DFT results

When an interstitial H atom close to the interface of amorphous HfO2 with single-layer MoS2 (depth 0.4 Å in 1L-MoS2 (from interface 2), 1 O neighbours at q = +1, 1 S neighbours at q = -1) is calculated with HISS (remark: one site in one model; one charge is only metastable; the same calculation in HSE06 missed its lab check), the thermodynamic charge transition level ε(+1/0) relative to the valence band maximum of monolayer MoS2 is 4.45 eV and the thermodynamic charge transition level ε(+1/-1) relative to the valence band maximum of monolayer MoS2 is 3.14 eV.